When Hf(NMe2)4 adsorbed on bare rutile GeO2(110) (coverage 0.93 per nm², intact) is calculated with r2SCAN+rVV10 (remark: at best metastable, as a reacted form is lower in r2SCAN+rVV10), the shortest bond from adsorbate Hf to surface O is 2.40 Å, the shortest bond from adsorbate H to surface Ge is 1.77 Å, the largest change in Hf-N bond length on adsorption is 0.178 Å, the largest change in C-H bond length on adsorption is 0.083 Å and the largest change in C-N bond length on adsorption is -0.067 Å.